Simulation summary

## hexagonal La2O3 in P-3m1, cobalt atom occupying a lanthanum lattice site, charge -2, spin 1, about C1 symmetry, nucleus: Co with 3 O at 1.91 to 2.29 Å and 2 La at 3.08 to 3.10 Å, part of the defect and with the most spin
PBEsol on HSE06 geometries results
remark: transition-metal guests' couplings missed their lab check; the orbital term is left out, and may be large
isotropic ⁵⁹Co hyperfine coupling a: -55.2 MHz
axial ⁵⁹Co hyperfine coupling b (A∥ = a + 2b): -37.2 MHz

## 3C-SiC in F-43m, cobalt atom occupying a silicon lattice site, 3C polytype, charge -1, spin 2, about D2d symmetry, nucleus: Co with 4 C at 1.99 Å, part of the defect and with the most spin
DFT-HSE06 results
remark: transition-metal guests' couplings missed their lab check; the orbital term is left out, and may be large
isotropic ⁵⁹Co hyperfine coupling a: -91.7 MHz
axial ⁵⁹Co hyperfine coupling b (A∥ = a + 2b): 40.9 MHz

## Ge, substitutional cobalt, at the measured lattice, charge -1, spin 1, about C3v symmetry, nucleus: Co with 4 Ge at 2.36 to 2.39 Å, part of the defect and with the most spin
PBEsol on HSE06 geometries results
remark: transition-metal guests' couplings missed their lab check; a mean over unlike nuclei or directions; sensitive to the k-mesh; the orbital term is left out, and may be large
isotropic ⁵⁹Co hyperfine coupling a: -34.9 MHz
axial ⁵⁹Co hyperfine coupling b (A∥ = a + 2b): -30.3 MHz